Simulation summary

DFT (PBE) gives a neutral V_Ta center in ScTaMo4 in F-43m, No. 216 (24 atoms per supercell, pure elements as reference) a defect formation energy of 4.97 eV.
PBE+D3(BJ) gives a neutral V_Al center in Ga3AlN4 in P-43m, No. 215 (32 atoms per supercell, pure elements as reference) (remark: doubtful: it includes the strain energy of another functional's geometry) a defect formation energy of 9.10 eV.
PBE+D3(BJ) predicts that a neutral v_Se center (next to 3 V) in MoVS2Se2 in P3m1, No. 156 (24 atoms per supercell, pure elements as reference) has a defect formation energy of 1.78 eV.
SevenNet-0 (machine-learned potential) predicts that a neutral V_Ti center in TiGa3 in Pm-3m, No. 221 (Ga-rich limit, 32-atom supercell) has a defect formation energy of -0.10 eV.
SCAN predicts that a neutral V_Sb center in Mg4AlSb in R-3m, No. 166 (24 atoms per supercell, pure elements as reference) (remark: doubtful: it includes the strain energy of another functional's geometry) has a defect formation energy of 2.58 eV.
SevenNet-l3i5 (machine-learned potential) gives a neutral V_O center (4-fold site) in ferroelectric orthorhombic zirconium dioxide (O-rich limit, 24-atom supercell) a defect formation energy of 6.14 eV.
DFT (PBE) gives a neutral Se-on-Mo antisite in NbMoSe2S2 in P3m1 (24-atom cell, from the pure elements) (remark: doubtful: it includes the strain energy of another functional's geometry) a defect formation energy of 5.42 eV.
PBE+D3(BJ) gives a neutral Li_i center in InGaS2 in P-6m2, No. 187 (32 atoms per supercell, pure elements as reference) (remark: doubtful) a defect formation energy of -0.76 eV.
DFT-LDA gives a neutral V_In center in Y3ScIn2N6 in Pmmm, No. 47 (24 atoms per supercell, pure elements as reference) (remark: doubtful: it includes the strain energy of another functional's geometry) a defect formation energy of 4.23 eV.
SevenNet-l3i5 (machine-learned potential) gives a neutral Sb_In center in In3Sb in Pm-3m, No. 221 (Sb-rich limit, 32-atom supercell) a defect formation energy of 0.22 eV.
DFT (r2SCAN) predicts that a neutral S_Se center in MgCdSSe in P3m1, No. 156 (36 atoms per supercell, pure elements as reference) has a defect formation energy of -0.25 eV.
MACE-MPA-0 (machine-learned potential) predicts that a neutral V_Mo center in WMoS2Te2 in P-6m2, No. 187 (24 atoms per supercell, pure elements as reference) (remark: doubtful: it includes the strain energy of another functional's geometry) has a defect formation energy of 1.85 eV.
DFT (PBEsol) gives a neutral P_Ga center (next to 4 As) in In3Ga2P2As3 in R3m, No. 160 (30 atoms per supercell, pure elements as reference) a defect formation energy of 2.19 eV.
DFT (r2SCAN) predicts that a neutral Mn vacancy in MnCoNi6 in P4/mmm (32-atom cell, from the pure elements) (remark: doubtful: it includes the strain energy of another functional's geometry) has a defect formation energy of 2.58 eV.
DFT (PBEsol) predicts that a neutral V_Mo center in MoRu3 in P63/mmc, No. 194 (Mo-rich limit, 24-atom supercell) (remark: doubtful: it includes the strain energy of another functional's geometry) has a defect formation energy of 3.76 eV.
Tersoff (force field) gives a neutral V_Ge center in germanium-IV (32 atoms per supercell, pure elements as reference) a defect formation energy of 1.89 eV. In the lab, Ge (Fd-3m) shows a vacancy formation energy of 2 eV (from quenched-in acceptor attributed to vacancy, quenching).
DFT (PBEsol) predicts that a neutral V_Al center (site 1 of 5) in CuAl7 in P2/m, No. 10 (Cu-rich limit, 32-atom supercell) (remark: doubtful) has a defect formation energy of 0.69 eV.
PET-OMat-S (machine-learned potential) predicts that a neutral V_Sn center in A15 Zr3Sn (Sn-rich limit, 32-atom supercell) has a defect formation energy of 3.90 eV.
DFT-LDA predicts that a neutral V_Na center in sodium antimonite in C2/c, No. 15 (32 atoms per supercell, pure elements as reference) (remark: doubtful: it includes the strain energy of another functional's geometry) has a defect formation energy of 3.47 eV.
PET-MAD-S 1.6 (machine-learned potential) predicts that a neutral V_P center in Ga3AlPAs3 in R3m, No. 160 (32 atoms per supercell, pure elements as reference) has a defect formation energy of 3.69 eV.
SevenNet-l3i5 (machine-learned potential) predicts that a neutral V_Ga center (site 2 of 2) in InGaAlN3 in P3m1, No. 156 (36 atoms per supercell, pure elements as reference) has a defect formation energy of 7.20 eV.
DFT (r2SCAN) gives a neutral V_B center in RuAl2B6 in R-3m, No. 166 (36 atoms per supercell, pure elements as reference) a defect formation energy of -0.48 eV.
MACE-MPA-0 (machine-learned potential) gives a neutral Zr vacancy (next to 4 C and 2 O) in Zr2CO in P4/mmm (32-atom cell, from the pure elements) a defect formation energy of 3.67 eV.
DFT (r2SCAN) gives a neutral V_W center in tetragonal tungsten disilicide (+1% biaxial (001) strain, 27-atom supercell, W-rich conditions) (remark: doubtful: it includes the strain energy of another functional's geometry) a defect formation energy of 3.64 eV.